First-principles data

Q: What does harmonic transition-state theory on optB88-vdW//rev-vdW-DF2 give for RuCl2(CO)3* dissociation to RuCl(CO)3* + Cl* on H/Ru(0001) with 9.8 H atoms/nm² (surface cell area 1.02 nm²) (remark: the same calculation in rev-vdW-DF2 missed its lab check on clean surfaces' barriers; may be too fast, as any rise to the separated fragments isn't counted)?
A: The log10 of the forward rate constant in s⁻¹ (200 °C) is 11.6, the log10 of the forward rate constant in s⁻¹ (300 °C) is 11.8, the log10 of the forward rate constant in s⁻¹ (400 °C) is 11.9 and the log10 of the reaction probability per collision from the gas (300 °C, if the layer doesn't block it) is 0.0.

Task: estimate the harmonic transition-state theory on RPBE//rev-vdW-DF2 result for the reaction Ni(dmap)2* → Ni(CH3N(CH3)CH2C(CH3)O)(dmap)* + H* on Al/Ni-terminated NiAl(110) precovered with 1.8 dmap per nm² (1.64 nm² cell, dmap: 1-dimethylamino-2-propoxide) (remark: the barrier may be too high, as the path starts above the reactants' lowest state; the layer rearranges into a higher form than its reference, and a lower one may exist; the search may have missed a lower arrangement of the layer; may be too fast, as any rise to the separated fragments isn't counted; the reactant is unbound in this method, so this means little).
Answer: log10 of the forward rate constant in s⁻¹ (200 °C) -9.3, log10 of the forward rate constant in s⁻¹ (300 °C) -5.4 and log10 of the forward rate constant in s⁻¹ (400 °C) -2.6

Q: What does harmonic transition-state theory on RPBE//rev-vdW-DF2 give for the reaction Ru(dmbd)(CO)* → Ru(CO)* + dmbd* on Al/Ru-terminated RuAl(110) (dmbd: 2,3-dimethylbutadiene) (remark: close to its periodic image, so may depend on the cell's size)?
A: The log10 of the forward rate constant in s⁻¹ (200 °C) is -0.2, the log10 of the forward rate constant in s⁻¹ (300 °C) is 2.1, the log10 of the forward rate constant in s⁻¹ (400 °C) is 3.7 and the log10 of the backward rate constant in s⁻¹ (300 °C, per site at unit coverages) is 9.1.

Q: What does harmonic transition-state theory on rev-vdW-DF2 give for the reaction Zr(CH3)2Cp2* → Zr(CH2)(CH3)Cp2* + H* on Si-terminated ZrSi2(021) (axes c < a < b) (remark: this method missed its lab check on barriers)?
A: The log10 of the forward rate constant in s⁻¹ (200 °C) is 7.2, the log10 of the forward rate constant in s⁻¹ (300 °C) is 8.1, the log10 of the forward rate constant in s⁻¹ (400 °C) is 8.7, the log10 of the backward rate constant in s⁻¹ (300 °C, per site at unit coverages) is -0.8 and the log10 of the reaction probability per collision from the gas (300 °C) is -0.4.